Calculations on a neutral iridium vacancy (Vac_Ir) in GaCoIrV in F-43m (32-atom supercell) with DFT (r2SCAN) yield a mean outward shift of the defect site's first shell of neighbours of -0.160 Å and a largest shift of a host atom of 0.261 Å.
Calculations on a neutral aluminum-on-niobium antisite defect (Al_Nb) (5-fold site) in Nb2AlScO8 in Cm (36-atom supercell) with DFT (r2SCAN) yield a mean outward shift of the defect site's first shell of neighbours of -0.066 Å and a largest shift of a host atom of 0.225 Å.
Calculations on a neutral thallium vacancy (V_Tl) (site 1 of 3) in Tl3Sr5 in Fmmm (32-atom supercell) with DFT (r2SCAN) yield a mean outward shift of the defect site's first shell of neighbours of 0.111 Å and a largest shift of a host atom of 0.127 Å.
With DFT (r2SCAN), we obtain for a neutral aluminum vacancy (V_Al) (site 1 of 5) in Al9CoMo2 in P1 (36-atom supercell) a mean outward shift of the defect site's first shell of neighbours of -0.110 Å and a largest shift of a host atom of 0.833 Å.
With DFT (r2SCAN), we obtain for a neutral arsenic vacancy (V_As) (site 4 of 6) in Al6GaAs6Sb in Cm (42-atom supercell) a mean outward shift of the defect site's first shell of neighbours of -0.220 Å and a largest shift of a host atom of 0.764 Å.
Calculations on a neutral lanthanum-on-calcium antisite defect (La_Ca) in ZnLa2Ca in P4/mmm (32-atom supercell) with DFT (r2SCAN) yield a mean outward shift of the defect site's first shell of neighbours of -0.059 Å and a largest shift of a host atom of 0.075 Å.
With DFT (r2SCAN), we obtain for a neutral scandium vacancy (V_Sc) (14-fold site) in ordered Sc4.5Al1.5N in P-3m1 (28-atom supercell) a mean outward shift of the defect site's first shell of neighbours of 0.125 Å and a largest shift of a host atom of 0.187 Å.
Calculations on a neutral cadmium-on-zinc antisite defect (Cd_Zn) (site 2 of 2) in Zn2CdBeS4 in R3m (32-atom supercell) with DFT (r2SCAN) yield a mean outward shift of the defect site's first shell of neighbours of 0.140 Å and a largest shift of a host atom of 0.144 Å.
With DFT (r2SCAN), we obtain for a neutral titanium vacancy (V_Ti) (site 3 of 3) in InIr4Ti3 in P4/mmm (32-atom supercell) a mean outward shift of the defect site's first shell of neighbours of -0.071 Å and a largest shift of a host atom of 0.244 Å.
With r2SCAN+D3(BJ), we obtain for a neutral Te-on-Se antisite (site 2 of 2) in PtSeTe in C2/m (36-atom cell) a mean outward shift of the defect site's first shell of neighbours of 0.024 Å and a largest shift of a host atom of 0.059 Å.
Calculations on a neutral niobium vacancy (V_Nb) (site 2 of 2) in Nb2ZrN3 in R32 (48-atom supercell) with DFT (r2SCAN) yield a mean outward shift of the defect site's first shell of neighbours of 0.077 Å and a largest shift of a host atom of 0.080 Å.
Calculations on a neutral gallium-on-aluminum antisite defect (Ga_Al) (site 1 of 2) in ordered Ga0.25Al0.75Sb in Pmm2 (32-atom supercell) with DFT (r2SCAN) yield a mean outward shift of the defect site's first shell of neighbours of -0.011 Å and a largest shift of a host atom of 0.011 Å.
Calculations on a neutral Al vacancy in Ti7Al6 in R-3m (52-atom cell) with DFT (r2SCAN) yield a mean outward shift of the defect site's first shell of neighbours of -0.112 Å and a largest shift of a host atom of 1.480 Å.
Calculations on a neutral iridium vacancy (V_Ir) in potassium hexabromoiridate(IV) in Fm-3m (36-atom supercell) with DFT (r2SCAN) yield a mean outward shift of the defect site's first shell of neighbours of 0.153 Å and a largest shift of a host atom of 0.470 Å.
With DFT (r2SCAN), we obtain for a neutral Zr-on-Ta antisite in Zr3TaN4 in R-3m (32-atom cell) a mean outward shift of the defect site's first shell of neighbours of 0.049 Å and a largest shift of a host atom of 0.050 Å.
With DFT (r2SCAN), we obtain for a neutral sulfur-on-selenium antisite defect (S_Se) (site 3 of 4) in ordered PbS0.125Se0.875 in Pmmm (32-atom supercell) a mean outward shift of the defect site's first shell of neighbours of -0.052 Å and a largest shift of a host atom of 0.071 Å.
With DFT (r2SCAN), we obtain for a neutral Ru-on-Ta antisite in TaRuRh2 in P4/mmm (32-atom cell) a mean outward shift of the defect site's first shell of neighbours of -0.039 Å and a largest shift of a host atom of 0.043 Å.
Calculations on a neutral Zn vacancy (next to 3 S and 1 Te) in Zn2STe in R3m (32-atom cell) with DFT (r2SCAN) yield a mean outward shift of the defect site's first shell of neighbours of -0.050 Å and a largest shift of a host atom of 0.260 Å.
Calculations on a neutral indium vacancy (V_In) (site 1 of 4) in In7P6As in C2 (28-atom supercell) with DFT (r2SCAN) yield a mean outward shift of the defect site's first shell of neighbours of -0.251 Å and a largest shift of a host atom of 0.410 Å.
With DFT (r2SCAN), we obtain for a neutral selenium-on-sodium antisite defect (Se_Na) in AlNaSe2 in C2/m (48-atom supercell) a mean outward shift of the defect site's first shell of neighbours of -0.052 Å and a largest shift of a host atom of 0.736 Å.
With DFT (r2SCAN), we obtain for a neutral Zn vacancy (next to 4 Rh, 3 Si and 4 Zn) in MgRh2Zn3Si2 in P3m1 (32-atom cell) a mean outward shift of the defect site's first shell of neighbours of -0.080 Å and a largest shift of a host atom of 0.255 Å.
Calculations on a neutral hafnium-on-iron antisite defect (Hf_Fe) in InFe2Hf3 in P4/mmm (24-atom supercell) with DFT-PBEsol yield a mean outward shift of the defect site's first shell of neighbours of 0.112 Å and a largest shift of a host atom of 0.160 Å.
With DFT (r2SCAN), we obtain for a neutral Co vacancy in LaCoN3 in C2/m (30-atom cell) a mean outward shift of the defect site's first shell of neighbours of 0.078 Å and a largest shift of a host atom of 0.633 Å.
Calculations on a neutral Mn-on-Rh antisite in MgMnRh2 in P4/mmm (32-atom cell) with DFT-PBEsol yield a mean outward shift of the defect site's first shell of neighbours of 0.037 Å and a largest shift of a host atom of 0.060 Å.
With DFT (r2SCAN), we obtain for a neutral silicon vacancy (V_Si) in FeMnSi2 in P4/mmm (32-atom supercell) a mean outward shift of the defect site's first shell of neighbours of -0.043 Å and a largest shift of a host atom of 0.118 Å.
Calculations on a neutral Au vacancy (site 1 of 2) in MgAu6In in P-6m2 (24-atom cell) with DFT (r2SCAN) yield a mean outward shift of the defect site's first shell of neighbours of -0.059 Å and a largest shift of a host atom of 0.128 Å.
Calculations on a neutral lithium vacancy (Vac_Li) in VLiN2 in I-42d (40-atom supercell) with DFT (r2SCAN) yield a mean outward shift of the defect site's first shell of neighbours of 0.100 Å and a largest shift of a host atom of 0.101 Å.
With DFT (r2SCAN), we obtain for a neutral Ru-on-Sc antisite (site 1 of 2) in Sc2Ru4GaAl in P4/mmm (32-atom cell) a mean outward shift of the defect site's first shell of neighbours of -0.080 Å and a largest shift of a host atom of 0.080 Å.
With DFT (r2SCAN), we obtain for a neutral indium vacancy (V_In) (site 2 of 2) in In2Sc3Y3N8 in P2/m (32-atom supercell) a mean outward shift of the defect site's first shell of neighbours of 0.083 Å and a largest shift of a host atom of 0.102 Å.
With DFT (r2SCAN), we obtain for a neutral Mn-on-W antisite (site 1 of 2) in Mn3WO6 in R-3 (40-atom cell) (remark: not the ground state) a mean outward shift of the defect site's first shell of neighbours of 0.022 Å and a largest shift of a host atom of 0.129 Å.
Calculations on a neutral vanadium vacancy (Vac_V) in VMg2O3 in Immm (48-atom supercell) with DFT (r2SCAN) yield a mean outward shift of the defect site's first shell of neighbours of 0.109 Å and a largest shift of a host atom of 0.168 Å.
With r2SCAN+D3(BJ), we obtain for a neutral bismuth vacancy (V_Bi) (5-fold site) in BiAt in C2/m (24-atom supercell) a mean outward shift of the defect site's first shell of neighbours of -0.004 Å and a largest shift of a host atom of 0.489 Å.